With r²SCAN+rVV10, we obtain for initially bare Si(100), with buckled dimers (p(2×2)), after adsorbing 3.4 Br per nm² (1.18 nm² cell) (remark: from a provisional projection) a mean Br-Si ICOHP (added Br bonded to 1 Si) of -6.36 eV and a mean Br-Si bond order ICOBI (added Br bonded to 1 Si) of 0.93.